Calculated properties

Calculations on gaseous B(tBu)Cl2 (name: (tert-butyl)dichloroborane) with binary-encounter-Bethe (BEB) theory on G0W0 levels//ωB97X-D3(BJ) (remark: this method missed its lab check) yield a maximum of the total ionization cross section σ_ion(E) for electron collisions of 20.1 Å².

Calculations on a rutile cell of 16 TiO2 formula units with 1 Ti replaced with B and 1 H inserted interstitially (lowest in energy of the configurations sampled, zero-stress P1 structure, undistorted rutile axes a ≤ b, monodomain at 0 K with strain held fixed) with DFT-LDA (remark: the same calculation in r2SCAN+rVV10 missed its lab check; the rutile cell can't hold a distortion that may lower it; the cell is polar, so this may be a frozen ferroelectric's response; undoped rutile TiO2 comes out much too soft) yield a lowest principal value of the static dielectric constant κ of 93.2, an intermediate principal component of the diagonalized static dielectric tensor of 110 and a largest eigenvalue of the static dielectric tensor of 154.

With HSE06 hybrid DFT, we obtain for the point defect H_{i} in zinc telluride [No. 216] (net magnetization 0 μB (q = +1), 1 μB (q = 0)) (remark: one charge is never the lowest (negative U); such values missed their lab check) a free-to-bound emission linewidth at 0 K (hole capture in charge state 0) of 0.23 eV.

Calculations on the polar Pca2₁ phase of HfO2 with 6.25 cat.% Ho and compensating vacancies on 1.56% of O sites (zero stress, single Hf30Ho2O63 SQS, homogeneous polarization switching via the tetragonal phase) with DFT (PBEsol) (remark: not checked against measurements; the tetragonal structure is distorted) yield a polarization switching barrier of 62.5 meV per formula unit, an energy difference between the reversed and initial states at fixed dopant positions of 15.6 meV per formula unit and a c-axis spontaneous polarization, half the polarization change on switching of 49.7 μC/cm2.